First-principles data

| Compound | Space group | Case | Method | Remark | Specific surface energy [J/m²] |
|---|---|---|---|---|---|
| ZrGe | Cmcm | (010) surface, 10.1 Å film | GAM | doubtful: it includes the strain energy of another functional's geometry | 1.75 |
| hexagonal Y4ZnC2Bi(11-20) surface | #187 | 3.6 Å thin film | DFT-PBEsol | - | 1.00 |
| Zr4TiZn | Cmmm | (010) surface, 12.9 Å film | HISS | doubtful: it includes the strain energy of another functional's geometry | 1.79 |
| CdAlSbS | R3m | (11-20) surface, 6.4 Å film | DFT-r2SCAN | - | 0.51 |
| Ta4WRu | P4/mmm | (110) surface, 4.5 Å film | MS-B86bl | doubtful: it includes the strain energy of another functional's geometry | 2.84 |
| tetragonal intermetallic WIr(110) surface | #123 | 7.8 Å thin film | DFT-HSE06 | doubtful: it includes the strain energy of another functional's geometry | 3.88 |
| rhombohedral intermetallic Ti3Mo3Al2(10-10) surface | #155 | 8.1 Å thin film | HISS | doubtful: it includes the strain energy of another functional's geometry | 2.45 |
| tetragonal iron silicide (Fe2Si) | #123 | (110) surface plane, 7.8 Å thin film | DFT-r2SCAN | doubtful: it includes the strain energy of another functional's geometry | 1.84 |
| Hf2Mo2C3 | C2/m | (001) surface, 15.6 Å film | DFT-r2SCAN | - | 2.38 |
| cubic intermetallic ScHfCuGa(110) surface | #216 | 6.9 Å thin film | DFT-PBEsol | - | 1.59 |
| MnRh3Pt | P21/m | (010) surface, 5.7 Å film | DFT-PBEsol | not the ground state | 2.61 |
| orthorhombic intermetallic BaAg5Ga2(010) surface | #71 | 7.5 Å thin film | DFT-r2SCAN | - | 0.76 |
| tetragonal Ti6CN2(001) surface | #136 | 18.2 Å thin film | DFT-HSE06 | doubtful: it includes the strain energy of another functional's geometry | 2.89 |
| monoclinic intermetallic Fe3Co2Ni7(001) surface | #5 | 12.1 Å thin film | SevenNet-0 (machine-learned potential) | - | 1.75 |
| Ca5Zn4Ge | P4/mmm | (110) surface, 5.1 Å film | r2SCAN+SOC | doubtful: it includes the strain energy of another functional's geometry | 0.67 |
| trigonal Hg2Zn2S3Te(11-20) surface | #156 | 6.1 Å thin film | DFT-r2SCAN | - | 0.18 |